Calculated properties

compound  symmetry  case  functional  result
orthorhombic Co4Ir2TaTi  No. 25  point defect Ir_Ti^0, 32 atoms per supercell  DFT-r2SCAN  density of states within about 0.4 eV of the Fermi level 0.886 states/eV per atom
LaCoC  P42/mmc  neutral C-on-Co antisite, 24-atom cell  BEEF-vdW  density of states within about 0.4 eV of the Fermi level 0.541 states/eV per atom; spin polarisation near the Fermi level -14.00 %; net spin moment of the cell 1.116 μB; largest spin moment on one atom 1.098 μB
Ta3Te5Se  Cm  -  r2SCAN+D3(BJ)  density of states within about 0.4 eV of the Fermi level 0.362 states/eV per atom; shear modulus (Hill average) 26.58 GPa; Young's modulus (Hill average) 65.25 GPa; energy of mixing from TaTe2 and TaSe2 in the C2/m structure 1.503 meV/atom; Poisson's ratio (Hill average) 0.227
monoclinic C4Sc2Ta3  No. 12  -  r2SCAN+SOC  density of states within about 0.4 eV of the Fermi level 0.288 states/eV per atom